With r2SCAN+SOC, we obtain for a neutral Zr-on-Ti antisite (Zr$_{\mathrm{Ti}}$) (next to 8 Si, 2 Ti and 2 Zr) in monoclinic ordered Zr$_{0.5}$Ti$_{1.5}$VSi$_3$ (Pm) (24-atom cell) a density of states N(E) averaged over approximately E$_F$ ± 0.4 eV of 0.586 states/eV per atom. With rVV10, we obtain for monoclinic SnZn$_5$CaLi$_5$ (Cm) a density of states N(E) averaged over approximately E$_F$ ± 0.4 eV of 0.362 states/eV per atom. Calculations on Fe2CoGa (P4/mmm) with DFT (PBEsol) yield a density of states N(E) averaged over approximately E$_F$ ± 0.4 eV of 0.819 states/eV per atom, a spin polarization near E$_F$ of -58.01 % and a largest local magnetic moment (spin contribution) of 2.456 Bohr magnetons. With LAK, we obtain for a neutral vacant Ir site (Va$_{\mathrm{Ir}}$) in rutile IrO$_2$ (24-atom cell) a density of states N(E) averaged over approximately E$_F$ ± 0.4 eV of 0.531 states/eV per atom. Calculations on a neutral vacant In site (Va$_{\mathrm{In}}$) in trigonal In$_3$AgRh$_2$Y$_3$ (P31m) (27-atom cell) with hybrid DFT (HSE06) yield a density of states N(E) averaged over approximately E$_F$ ± 0.4 eV of 0.476 states/eV per atom. Calculations on trigonal Sn$_2$In$_3$RhLa$_3$ (P31m) with hybrid DFT (HSE06) yield a density of states N(E) averaged over approximately E$_F$ ± 0.4 eV of 0.325 states/eV per atom. Calculations on an In-on-Si substitution (In$_{\mathrm{Si}}$) (site 1 of 5) in trigonal NiCo$_2$VSi$_5$ (P3m1) (1 in 20) with DFT (r2SCAN) yield a density of states N(E) averaged over approximately E$_F$ ± 0.4 eV of 0.296 states/eV per atom. Calculations on tetragonal ZnCu$_5$O$_8$ (I$\bar{4}$m2) with DFT (LDA) (remark: doubtful: the run may have ended in a false, metastable or unconverged electronic or spin state) yield a density of states N(E) averaged over approximately E$_F$ ± 0.4 eV of 1.014 states/eV per atom and a largest local magnetic moment (spin contribution) of 0.001 Bohr magnetons. With DFT (PBEsol), we obtain for a neutral vacant Ag site (Va$_{\mathrm{Ag}}$) (site 2 of 5) in orthorhombic Ag$_7$Au$_5$ (Pmm2) (36-atom cell) a density of states N(E) averaged over approximately E$_F$ ± 0.4 eV of 0.281 states/eV per atom. Calculations on TiV5CrMo (Immm) with HISS yield a density of states N(E) averaged over approximately E$_F$ ± 0.4 eV of 1.018 states/eV per atom and a formation energy referenced to the I4/mmm phases of TiV$_5$Mo$_2$ and TiV$_5$Cr$_2$ of 14.97 meV/atom. Calculations on a Cu-on-Au substitution (Cu$_{\mathrm{Au}}$) (11-fold site) in trigonal In$_2$Au$_2$Co (P3m1) (1 in 12) with SOGGA yield a density of states N(E) averaged over approximately E$_F$ ± 0.4 eV of 0.799 states/eV per atom, a spin polarization near E$_F$ of -46.91 %, a total magnetic moment per cell of 6.99 Bohr magnetons and a largest local magnetic moment (spin contribution) of 1.222 Bohr magnetons. Calculations on a Cl-on-S substitution (Cl$_{\mathrm{S}}$) (site 4 of 8) in trigonal WNbTa$_2$S$_8$ (P3m1) (1 in 32) with r2SCAN+SOC (remark: doubtful: the cells may differ in a second way, such as a distortion that only some of them made, so their differences needn't come from the stated change) yield a density of states N(E) averaged over approximately E$_F$ ± 0.4 eV of 0.419 states/eV per atom. With DFT (r2SCAN), we obtain for Ta substituting for Zr in ZrCu5 (P6/mmm) (1 in 6) a density of states N(E) averaged over approximately E$_F$ ± 0.4 eV of 0.665 states/eV per atom. With vdW-DF2, we obtain for monoclinic Zn$_2$Sc$_2$Si (C2/m) a density of states N(E) averaged over approximately E$_F$ ± 0.4 eV of 0.689 states/eV per atom. Calculations on P substituting for S (next to 2 Nb and 1 W) in a sheet of NbWS2Te2 (1 in 12) with DFT (PBEsol) (remark: doubtful: the cells may differ in a second way, such as a distortion that only some of them made, so their differences needn't come from the stated change) yield a density of states N(E) averaged over approximately E$_F$ ± 0.4 eV of 0.515 states/eV per atom. Calculations on an Au-on-Pd substitution (Au$_{\mathrm{Pd}}$) (site 3 of 3) in orthorhombic GaPd$_4$La$_2$As$_3$ (C222) (1 in 12) with DFT (PBEsol) yield a density of states N(E) averaged over approximately E$_F$ ± 0.4 eV of 0.453 states/eV per atom. With DFT (r2SCAN), we obtain for orthorhombic RuCaO$_3$ (Pnma) a density of states N(E) averaged over approximately E$_F$ ± 0.4 eV of 0.787 states/eV per atom. Calculations on Er substituting for Sc in Sc2Co3Ga (R-3m) (1 in 8) with DFT (PBEsol) (remark: doubtful) yield a density of states N(E) averaged over approximately E$_F$ ± 0.4 eV of 1.329 states/eV per atom, a spin polarization near E$_F$ of -26.30 % and a total magnetic moment per cell of 4.961 Bohr magnetons. Calculations on a neutral vacant Ti site (Va$_{\mathrm{Ti}}$) (8-fold site) in hexagonal Ti$_5$Ge$_3$N (P6$_3$/mcm) (36-atom cell) with r2SCAN+D3(BJ)-ATM yield a density of states N(E) averaged over approximately E$_F$ ± 0.4 eV of 0.581 states/eV per atom. With hybrid DFT (HSE06), we obtain for a neutral W-on-Nb antisite (W$_{\mathrm{Nb}}$) in rhombohedral WNb$_3$ (R$\bar{3}$m) (32-atom cell) a density of states N(E) averaged over approximately E$_F$ ± 0.4 eV of 0.910 states/eV per atom. Calculations on rhombohedral InAu$_3$Mg$_4$ (R$\bar{3}$m) with DFT (r2SCAN) yield a density of states N(E) averaged over approximately E$_F$ ± 0.4 eV of 0.273 states/eV per atom. With hybrid DFT (HSE06), we obtain for orthorhombic PdIrGe$_2$ (Pmn2$_1$) a density of states N(E) averaged over approximately E$_F$ ± 0.4 eV of 0.138 states/eV per atom. Calculations on a Zr-on-Pt substitution (Zr$_{\mathrm{Pt}}$) in α-Pt$_2$Si (1 in 16) with SOGGA11 yield a density of states N(E) averaged over approximately E$_F$ ± 0.4 eV of 0.425 states/eV per atom. Calculations on a Zn-on-Ni substitution (Zn$_{\mathrm{Ni}}$) in rhombohedral Al$_4$Ni$_2$Mn (R$\bar{3}$m) (1 in 8) with DFT (r2SCAN) yield a density of states N(E) averaged over approximately E$_F$ ± 0.4 eV of 0.383 states/eV per atom, a spin polarization near E$_F$ of -20.34 %, a total magnetic moment per cell of 8.173 Bohr magnetons and a largest local magnetic moment (spin contribution) of 2.951 Bohr magnetons. Calculations on Hf4FeCu3 (Pmmm) with hybrid DFT (HSE06) yield a density of states N(E) averaged over approximately E$_F$ ± 0.4 eV of 0.667 states/eV per atom. With r2SCAN+rVV10, we obtain for a neutral Fe-on-Ge antisite (Fe$_{\mathrm{Ge}}$) in trigonal Fe$_5$Ge (P$\bar{3}$m1) (36-atom cell) a density of states N(E) averaged over approximately E$_F$ ± 0.4 eV of 0.527 states/eV per atom, a spin polarization near E$_F$ of -31.73 %, a total magnetic moment per cell of 80.58 Bohr magnetons and a largest local magnetic moment (spin contribution) of 2.864 Bohr magnetons. Calculations on a neutral interstitial H atom (H$_{\mathrm{i}}$) in tetragonal CuPt$_2$Y (P4/mmm) (32-atom cell) with DFT (r2SCAN) yield a density of states N(E) averaged over approximately E$_F$ ± 0.4 eV of 0.191 states/eV per atom. With DFT (LDA), we obtain for a neutral S vacancy (next to 3 Pb) in PbSnS2 (P3m1) (36-atom cell) a density of states N(E) averaged over approximately E$_F$ ± 0.4 eV of 0.154 states/eV per atom. In the lab, Fe (Fm-3m) shows an ordered moment of 0.7 μB (γ, for Fe, neutron diffraction). With MS-PBEl, we obtain for fcc Fe a density of states N(E) averaged over approximately E$_F$ ± 0.4 eV of 1.058 states/eV per atom, a spin polarization near E$_F$ of -68.64 % and a largest local magnetic moment (spin contribution) of 2.741 Bohr magnetons. With vdW-DF-cx, we obtain for HfTaS2Te2 (P3m1) a density of states N(E) averaged over approximately E$_F$ ± 0.4 eV of 0.464 states/eV per atom. Calculations on monoclinic ordered Fe$_5$Ga$_{0.5}$Al$_{2.5}$ (C2) with DFT (PBEsol) yield a density of states N(E) averaged over approximately E$_F$ ± 0.4 eV of 0.770 states/eV per atom, a spin polarization near E$_F$ of -37.09 % and a largest local magnetic moment (spin contribution) of 2.277 Bohr magnetons. Calculations on trigonal PdZrAs (P31m) with hybrid DFT (HSE06) yield a density of states N(E) averaged over approximately E$_F$ ± 0.4 eV of 0.505 states/eV per atom.